Within hybrid DFT (HSE06), the Fᵢ defect in 4H-SiC (space group P6₃mc, #186) is found to have a (+/-) CTL above the VBM of 0.94 eV and a (+/-) CTL below the CBM of 2.20 eV.